{"compound": "HfTa2WO10", "space_group": "P4mm", "system": "+3.6% shear strain between [110] and [001]", "method": "DFT-HSE06", "calculated bandgap energy [eV]": 3.1}
{"compound": "MoRu", "space_group": "P4/nmm", "observed": "Mo0.5Ru0.5 (alloy): band gap 0 eV (a metal, no gap)", "method": "DFT (LDA)", "calculated bandgap energy [eV]": 0.0}